Simulation summary

r²SCAN predicts that hafnium sulfate (Hf(SO4)2) (Pnma, #62) has a volume per atom of 11.6 Å³/atom.
r²SCAN gives Ga4Ni4Y3 (I-43m, #217) a Fermi-level density of states of 0.52 per eV per atom.
r²SCAN predicts that AlTa4C3 (P6_3/mmc, #194) has a ρ × λ (worst axis) of 21.8 ×10⁻¹⁶ Ω m².
HSE06 gives AlIn2LaS6 (C2/c, #15) a calculated E_g (direct) of 3.01 eV and a calculated band-gap energy (incl. SOC) of 3.01 eV.